We ran r²SCAN+rVV10 on PdSeS (Cc) and found that its G is 36 GPa and its E is 91 GPa.
When cubic Mg3MnO4 (Pm-3m) (temperature: 300) is calculated with Boltzmann equation in PET-OMat, on a structure that the potential relaxed and DFT didn't, the relative coherence contribution to the lattice thermal conductivity at 300 K (BTE, machine-learned potential) is 3.24 %, the τ_4ph⁻¹/τ_tot⁻¹ for heat-carrying phonons at T = 300 K (machine-learned potential, Boltzmann equation) is 10.2 %, the Λ50 at 300 K (phonon BTE, MLIP) is 53.4 nm, the 300 K lattice thermal conductivity (LTC) along a from the Peierls–Boltzmann equation using a machine-learned potential is 17.16 W/m·K, the κph,b (300 K, MLIP + BTE) is 17.16 W/m·K and the c-axis phonon thermal conductivity κph at T = 300 K (Boltzmann transport equation, MLFF) is 17.16 W/m·K.
We ran HSE06 on monoclinic LuTaO4 (lutetium tantalate) (P2/c) and found that its formation enthalpy is -3.35 eV per atom.
When tetragonal Ta8WRe3Au12 (P4mm) is calculated with Meep, on r²SCAN, the ER of the wire-grid polarizer (WGP) at 365 nm is 41.7 dB and the WGP transmission T (λ = 365 nm) is 63 %.
We ran PBEsol on tetragonal Li4Ir (I4/m) and found that its density is 5.35 g cm⁻³ and its DOS(EF) is 0.45 per eV per atom.
When monoclinic Sr2YbNb4O8Te (P2_1/m) (temperature: 300) is calculated with Boltzmann equation in r²SCAN, the r2SCAN BTE lattice thermal conductivity at 300 K, averaged over x, y and z is 8.32 W/m·K, the smallest principal value of the lattice thermal conductivity tensor at 300 K from the Boltzmann transport equation with r²SCAN is 1.91 W/m·K, the κL,max/κL,min at 300 K (r2SCAN, BTE) is 6.13, the average relative linewidth ⟨Γ/ω⟩ at 300 K from the r2SCAN phonon Boltzmann equation is 0.88 % and the coherence fraction κC/(κP + κC) at 300 K from r2SCAN BTE calculations is 3.50 %.
When SrMn(CO3)2 (P-31c) is calculated with r²SCAN+U (remark: without LO-TO splitting), the highest phonon wavenumber at q = 0 (without LO–TO splitting) is 1430 cm^-1.
When orthorhombic CaSiN2 (calcium silicon nitride) (Pna2_1) is calculated with r²SCAN with the gap of HSE06, with independent particles, the max. principal optical refractive index extrapolated to zero photon energy is 2.07 and the E0 (Wemple-DiDomenico model) is 8.9 eV.
We ran r2SCAN on gamma-manganese selenide and found that its density is 4.45 g cm⁻³, its formation energy ΔEcp relative to the most competing phases is -202 meV/atom and its E_coh per atom is 3.82 eV per atom. When MnSe (Fm-3m) is measured, the cohesive energy is 680 kJ/mol (heats of formation). When MnSe (α, NaCl type, Fm-3m) is measured, the density is 5.456 g/cm³ (X-ray lattice constant).
When monoclinic LiVO3 (lithium metavanadate) (P2_1/c) is calculated with r2SCAN, the total (electronic + ionic) dielectric constant is 10.1. In experiments on LiVO3 (C2/c), the static permittivity is 20 (single crystal, along Z).
We ran PBEsol on Pa2AlGe5 (P4/mmm) and found that its ρ(300 K) for 8 nm × 8 nm wire is 17.5 μΩ-cm.
When cubic BaI2 (barium iodide) (Pa-3) is calculated with HSE06, the calculated smallest valence-to-conduction band separation at the same k-point is 4.91 eV, the density is 4.23 g cm⁻³ and the formation energy ΔEcp relative to the most competing phases is 44 meV/atom. As measured, BaI2 (Pnma) has a density of 5.15 g/cm³ (printed as specific gravity).
When the hexagonal YTc2(0001) surface (P6_3/mmc) is calculated with r2SCAN, the work function φ is 2.69 eV.
We ran AMSET without the carriers' screening of phonons (r²SCAN's bands fitted to HSE06's, with spin-orbit coupling) on cubic AcP (actinium phosphide) (Fm-3m) (temperature: 900, bands: hse06, carriers: electrons, doping: 19) and found that its n-type Seebeck coefficient S (10¹⁹ cm⁻³, 900 K, AMSET) is -270 uV/K, its peak n-type thermoelectric power factor S²σ at 900 K from AMSET is 22.3 μW/(cm K²), its peak n-type thermoelectric power factor S²σ at 900 K along the most favorable axis, from AMSET is 22.3 μW/(cm K²), its AMSET n-type PF_best/PF_worst at 900 K and the optimal doping for the best axis is 1.0 and its peak n-type ZT at 900 K with an assumed lattice thermal conductivity is 0.95.
We ran r²SCAN+D4 on the (21-31) surface of Ti3Se4 (P63/m) and found that its γ_surf is 0.79 J/m².
We ran r²SCAN+rVV10 on cubic Mg2IrAs (F-43m) and found that its formation enthalpy is -0.17 eV per atom.